Calculated properties

compound  space group  case  functional  remark  result
beta-silicon nitride  P6₃/m  hafnium–germanium defect pair (Hf_Si–Ge_Si), charge -1, spin 1/2, about C1 symmetry, nucleus: Si with 4 N at 1.68 to 1.78 Å, 2.89 Å from the atom with the most spin, the higher in isotropic coupling's size of 2 such  PBEsol on HSE06 geometries  this charge is never the stable one  atomic spin population (Voronoi partitioning) 0.107 electrons
gaseous Te(SH)2  -  name: bis(sulfanyl)tellurium  G0W0@ωB97X-D3(BJ)//ωB97X-D3(BJ)  not checked against measurements  electron binding energy of occupied level 8, numbered downward from the highest with degenerate levels taken together 18.9 eV; electron binding energy of occupied level 9, numbered downward from the highest with degenerate levels taken together 22.6 eV; electron binding energy of occupied level 10, numbered downward from the highest with degenerate levels taken together 23.6 eV
niobium carbide  Fm3̄m  one B atom captured by the C monovacancy, B next to 6 Nb  PBEsol on rescaled r²SCAN geometries  not checked against measurements  interstitial B–vacancy binding energy without zero-point correction (positive = attractive) 3.08 eV; vacancy trap binding energy for the boron interstitial (attraction positive, r2SCAN ZPVE included) 3.09 eV
pristine Cu₂O(111)  -  surface Cu atom (bonded to O, and to S of the adsorbate; 0.6 Å below the adsorbate-free surface's top heavy atom) beside intact adsorbed EtSH, coverage 0.81 per nm²  r²SCAN on r²SCAN+rVV10 geometries  another termination may be more stable; the surface is metastable, as it has a lower form  Bader atomic charge q(Cu) in the electronic ground state 0.45 e; net Bader charge of the core-ionized copper atom, core-hole charge included 1.00 e
an extra Rh atom in borosilicate glass with four B to 15 Si  -  charge 0, mean over cells  PBEsol on r²SCAN geometries  not checked against measurements; the glass is a bond-switching model  energy barrier to migrate 10 Å from the most stable site 1.40 eV
wurtzite aluminum nitride  P6₃mc  manganese replacing aluminum (Mn_Al), charge 0, spin 2, about C3v symmetry, nucleus: Al with 4 N at 1.89 to 1.90 Å, 3.06 Å from the atom with the most spin, mean of 3 alike  PBEsol on HSE06 geometries  -  ²⁷Al C_Q 1.92 MHz; atomic spin population (Voronoi partitioning) 0.005 electrons
tungsten disilicide  I4/mmm  cadmium replacing tungsten (Cd_W), rich limits set by the pure elements or spontaneous vacancies, ignoring other compounds  optB86b-vdW on r²SCAN geometries  not checked against measurements; may not be converged with the cell's size  heat of solution of bulk cadmium at the W-rich limit 4.56 eV; heat of solution of bulk cadmium at the Si-rich limit 3.64 eV
HfSiO4  I41/amd  B on Si's site next to F on O's site, charge +1, spin 1/2, about Cs symmetry, nucleus: O with 1 Si at 1.63 Å and 2 Hf at 2.09 to 2.34 Å, 2.85 Å from the atom with the most spin, mean of 2 alike  DD-PBE0 on HSE06 geometries  the sign means little, as η is near 1  C_Q(¹⁷O) 2.80 MHz
4H-silicon carbide  -  fluorine–boron defect pair (Fᵢ–B_Si), 4H polytype, charge -1, spin 1/2, on the quasi-cubic site of Si, about C1 symmetry, nucleus: F with 1 B at 1.39 Å, part of the defect, 1.9 Å from the atom with the most spin  PBEsol on HSE06 geometries  this charge is never the stable one; in a test radical the isotropic part was over 25% off the all-electron value  ¹⁹F isotropic hyperfine interaction A_iso 1102 MHz; ¹⁹F dipolar hyperfine coupling T (A∥ = A_iso + 2T) 126 MHz
silicon-I  -  sulfur–platinum defect pair (S_Si–Pt_Si), net spin 1 μB at charge +1 and 2 μB at charge 0  HISS  the spin is unsure; such barriers missed their lab check, and real ones can be far lower  electron capture barrier from Marcus theory (initial charge state +1) 0.34 eV; nonradiative hole capture barrier in the Marcus approximation, charge state 0 before capture 0.91 eV
Cl diffusion into the Al-terminated γ-TiAl(110) surface  -  indices of the four-atom cell, 1.5 Cl atoms/nm², from its most stable site up to 2.15 Å deep to that 2.15 to 5 Å deep  rev-vdW-DF2  not checked against measurements; metastable, as a structure with a displaced host atom lies lower; a lower minimum on the outer side makes the barrier from there higher; the saddle leads to a state with a displaced host atom  energy barrier for the entire pathway, neglecting zero-point vibrational energy 1.97 eV; shift in activation energy due to zero-point vibrations -0.03 eV; kinetic prefactor (300 °C) 9.9e+12 s⁻¹
near-interface O vacancy with added NH, for a-Al₂O₃ on a-InGaZnO₄  -  6.4 Å into the amorphous InGaZnO4 from interface 1  HISS  one site in one model; the passivant doesn't stay bonded at the defect; the defect moves or rebonds away from this site; includes a wider rearrangement of the stack; an unsure charge correction; its depth differs with its charge; the same calculation in HSE06 missed its lab check  thermodynamic charge-state transition energy (+6/+4) measured from the valence band top of amorphous InGaZnO₄ 1.53 eV
Ge–O bond cleavage in GeCl(OH)₂-OGeH₃ (a cluster model of GeO₂) by H₃PO₄ in aqueous solution  -  3 further explicit waters, etchant at 1 mol/L, associative path  LC-ωPBE-D3(BJ)/SMD//B3LYP-D4  this method missed its lab check  ΔG‡ at 25 °C (maximum rise in G from the reactants or any prior minimum) 28.4 kJ/mol; per-bond log10 TST rate (rate in s⁻¹) for 1 M etchant at T = 25 °C 7.8
reaction Ru(C2H5)Cp(CO)2* + O* → Ru(cyclo[CCHCHCHCH])(C2H5)(CO)2* + OH* on Ru(10-11)  -  -  harmonic transition-state theory on RPBE//rev-vdW-DF2  -  log10 of the forward rate constant in s⁻¹ at 200 °C, per site at unit coverages 3.1; log10 of the forward rate constant in s⁻¹ at 300 °C, per site at unit coverages 4.9; log10 of the forward rate constant in s⁻¹ at 400 °C, per site at unit coverages 6.2
HZO  Cmmm  cobalt in an interstitial position (Coᵢ)  r²SCAN with HSE06 band edges  a lower state may be missing; less sure for a partly filled d or f shell; an unsure finite-size correction; the host's gap may be too narrow  transition level ε(+4/+3) measured from the VBM 0.56 eV; transition level ε(+4/+3) measured down from the CBM 4.73 eV
substitutionally doped 2H-MoTe₂ (P63/mmc, Ta on Mo, site fraction 12.5%, N_Ta = 1.6×10²¹ cm⁻³)  -  bulk layered crystal, periodic array of neutral dopants, at the undoped r2SCAN+rVV10 lattice, no spin-orbit coupling  LAK on r²SCAN+rVV10 geometries  not checked against measurements; the band is ill-defined at some k-points; the mass is rough, as the band is strongly mixed  band velocity at E_F normalised to the undoped value after correction for band folding by the dopant array 0.95